- Si(111) terminated with one H per outermost Si atom, etch step (*Si)3SiF + H2O(g) → (*Si)2SiF(OH) + *SiH (H2O breaking the Si-Si back bond), in-plane supercell area: 1.15 nm2: ωB97M-V//r²SCAN+rVV10 (remark: r2SCAN+rVV10 missed its lab check on barriers) intrinsic barrier from the adsorbed state 1.80 eV, transition state energy with respect to the separated reactants 1.59 eV, activation barrier in the reverse direction 1.90 eV